## CoGaY2 (space group P21/m, monoclinic)
DFT (r2SCAN) results
ρλ figure of merit along the worst transport axis: 56.0 ×10⁻¹⁶ Ω m²

## Ni3Bi4 (space group C2/m)
DFT (r2SCAN) results
ρλ figure of merit along the worst transport axis: 19.6 ×10⁻¹⁶ Ω m²

## CaPt2Sn4Sr (space group Amm2, orthorhombic)
DFT (r2SCAN) results
ρλ figure of merit along the worst transport axis: 22.5 ×10⁻¹⁶ Ω m²

## CLa5Si3 (space group P63/mcm, hexagonal)
DFT (r2SCAN) results
ρλ figure of merit along the worst transport axis: 63.6 ×10⁻¹⁶ Ω m²

## GeNbRh (space group Pnma, orthorhombic)
DFT (r2SCAN) results
ρλ figure of merit along the worst transport axis: 68.2 ×10⁻¹⁶ Ω m²

## AgAsLa (space group P63/mmc, hexagonal)
DFT (r2SCAN) results
ρλ figure of merit along the worst transport axis: 25.0 ×10⁻¹⁶ Ω m²
charge-current spin polarization P_j: 11 %

## Ag9Al4Mg2 (space group P-3m1, trigonal)
DFT (r2SCAN) results
ρλ figure of merit along the worst transport axis: 12.5 ×10⁻¹⁶ Ω m²

## Ba3Bi2Sn9 (space group Immm, orthorhombic)
DFT (r2SCAN) results
ρλ figure of merit along the worst transport axis: 51.9 ×10⁻¹⁶ Ω m²

## AlLa2Ni4Si (space group P-3m1, trigonal)
DFT (r2SCAN) results
ρλ figure of merit along the worst transport axis: 23.5 ×10⁻¹⁶ Ω m²

## AgAu3Ba4 (space group Pmm2, orthorhombic)
DFT (r2SCAN) results
ρλ figure of merit along the worst transport axis: 32.7 ×10⁻¹⁶ Ω m²

## CuTe2Y3Zr3 (space group P-62m, hexagonal)
DFT (r2SCAN) results
ρλ figure of merit along the worst transport axis: 47.8 ×10⁻¹⁶ Ω m²
charge-current spin polarization P_j: 7 %

## C2In2Nb3Ta (space group P3m1, trigonal)
DFT (r2SCAN) results
ρλ figure of merit along the worst transport axis: 23.7 ×10⁻¹⁶ Ω m²

## MnNa3Se6V2 (space group C2/m, monoclinic)
DFT (r2SCAN) results
ρλ figure of merit along the worst transport axis: 286 ×10⁻¹⁶ Ω m²
charge-current spin polarization P_j: 100 %

## MAB phase AlB2Mo2 (space group Cmmm, orthorhombic)
DFT (r2SCAN) results
ρλ figure of merit along the worst transport axis: 29.8 ×10⁻¹⁶ Ω m²

## B2N3Ni2Zr3 (space group I4/mmm, tetragonal)
DFT (r2SCAN) results
ρλ figure of merit along the worst transport axis: 42.3 ×10⁻¹⁶ Ω m²

## Mg2MnPd5 (space group Pbam)
DFT (r2SCAN) results
ρλ figure of merit along the worst transport axis: 19.4 ×10⁻¹⁶ Ω m²

## Ca3Ni7Pt2 (space group R-3m, rhombohedral)
DFT (r2SCAN) results
ρλ figure of merit along the worst transport axis: 20.6 ×10⁻¹⁶ Ω m²
charge-current spin polarization P_j: 18 %

## Sc3HfC2Se2 (space group P3m1)
DFT (r2SCAN) results
ρλ figure of merit along the worst transport axis: 357 ×10⁻¹⁶ Ω m²

## Cu4Sb (space group I4/m, tetragonal)
DFT (r2SCAN) results
ρλ figure of merit along the worst transport axis: 11.0 ×10⁻¹⁶ Ω m²

## As3NiPd4Sr2 (space group P-4m2, tetragonal)
DFT (r2SCAN) results
ρλ figure of merit along the worst transport axis: 33.4 ×10⁻¹⁶ Ω m²

## Al3RhScSi2Y2 (space group Amm2, orthorhombic)
DFT (r2SCAN) results
ρλ figure of merit along the worst transport axis: 35.8 ×10⁻¹⁶ Ω m²

## YSc5Ni4 (space group P4/mmm)
DFT (r2SCAN) results
ρλ figure of merit along the worst transport axis: 11.4 ×10⁻¹⁶ Ω m²

## Au2Ca5Ga (space group I4/mcm, tetragonal)
DFT (r2SCAN) results
ρλ figure of merit along the worst transport axis: 31.6 ×10⁻¹⁶ Ω m²

## ScPt2Au (space group I-4m2)
DFT (r2SCAN) results
ρλ figure of merit along the worst transport axis: 29.8 ×10⁻¹⁶ Ω m²